Calculated properties

compound	case	method	remark	result
amorphous ZrSiO4	reaction Si-O + NH3 → Si-NH2 + H-O of one molecule with one Si-O bond, at one 1.68 Å bond picked for a low product, with the attacked Si bonded to 4 O, and the leaving O to 1 Si and 2 Zr at angles of 101° and 129° to the bond	PBE0-D3(BJ) on r2SCAN+rVV10 geometries	barely checked against measurements; a learned potential made the glass; other bonds change too; probably about 0.2 eV too low, to judge by coupled cluster on molecules; the search is unsure in glasses with a metal; includes the molecule's move from another atom, where it may react more easily	ΔE‡ relative to the molecule's lowest minimum beside the bond 2.71 eV
bare α-quartz SiO2(0001) closed by siloxane bridges	etch step (*O)SiF3 + HF(g) → *OH + SiF4(g) (HF breaking the last Si-O back bond; once the site has reacted with 3 HF), 1.44 nm² slab model	HSE06-D3(BJ)//r2SCAN+rVV10 with a ωB97M-V cluster correction	r2SCAN+rVV10 missed its lab check on barriers	E(TS) − E(adsorbed reactants) 1.06 eV; transition-state energy relative to the separated reactants 0.81 eV; backward barrier from the surface-bound products 1.27 eV; overall activation energy (maximum energy rise from any state to any later state, desorption included) 1.06 eV
Si(001)-(2×1):H	reaction SiCl4(g) + H* → SiCl3* + HCl(g) (exchange with a surface group; the two bonds swap partners) at a surface Si atom, lateral cell area of 2.36 nm²	HSE06-D3(BJ)//r2SCAN+rVV10	not checked against measurements	surface reaction barrier from the adsorbed reactant, E_act 1.99 eV; transition-state energy relative to the separated reactants 1.54 eV; backward barrier from the adsorbed products 1.57 eV; overall activation energy, largest rise from any state to a later one, with desorption included 1.99 eV
bare GaP(110) surface	etch step *GaF + HF(g) → *GaF-F + H (on 1 P) (HF splitting its H-F bond; once the site has reacted with 1 HF), A = 1.25 nm² per surface cell	rev-vdW-DF2//r2SCAN+rVV10	not checked against measurements	forward activation barrier starting from the adsorbed reactant 1.32 eV; transition-state energy relative to the separated reactants 0.39 eV
amorphous Si3N4 with F and NH surface densities of 4.3 and 4.3 nm⁻², respectively	etch step H(g) → H (on the site's neighbour N), with none of the surface's bonds parted (the first reaction of H• near the Si-N back bond (to *NH) of (*N)2(*NH)SiF), near the site: one N that starts bonded to H at 1.01, Si at 1.69 and Si at 1.71 Å, 1.16 nm² cell	r2SCAN+rVV10	this method missed its lab check on barriers; another bond may react more easily; its edge-sharing tetrahedra may be unusually reactive; one patch of a glass that a learned potential made; one site of one small amorphous model; semilocal DFT tends to lower or remove radicals' barriers; the surface is metastable, as it has a lower form	E(TS) − E(adsorbed reactants) 0.75 eV; transition-state energy relative to the separated reactants 0.64 eV; activation energy of the reverse reaction 1.40 eV; overall energy barrier (largest rise from any state to a later one) 0.75 eV
Ge(100)-2×1 with both atoms of every dimer capped by a single H	reaction Ge-H* + InMe3 → Ge-Me* + InHMe2 (ligand's swap with surface hydrogen), lateral cell area of 1.28 nm²	RPBE//r2SCAN+rVV10	not checked against measurements	surface reaction barrier from the adsorbed reactant, E_act 1.29 eV; transition-state energy relative to the separated reactants 1.63 eV; backward barrier from the adsorbed products 1.07 eV; overall activation energy, largest rise from any state to a later one, with desorption included 1.63 eV
hydroxylated (001) surface of anatase TiO2 with 4.7 terminal OH per nm²	etch step *Ti + *OH + HCl(g) + H2O(g) → *Ti-Cl + H2O(g) + H2O(g) (HCl turning OH into H2O, with H2O as the proton's relay), A = 1.28 nm² per surface cell	RPBE//r2SCAN+rVV10	not checked against measurements; a barrierless path may exist; a higher saddle may lie on the way; the saddle covers only a later part of the step	forward activation barrier starting from the adsorbed reactant 0.52 eV
hydroxylated monoclinic HfO2 (001) with a bridging OH density of 7.6 nm⁻²	reaction O-H* + O-Ti(OiPr)3* → (O)2Ti(OiPr)2* + iPrOH (later ligand exchange; following O-H* + Ti(OiPr)4 → O-Ti(OiPr)3* + iPrOH; the grafted Ti is bonded to two O and one OH of the surface), lateral cell size 1.06 nm²	HSE06-D3(BJ)//r2SCAN+rVV10	r2SCAN+rVV10 missed its lab check on barriers	highest minimum-to-saddle barrier 0.68 eV; reverse activation energy from an intermediate 0.60 eV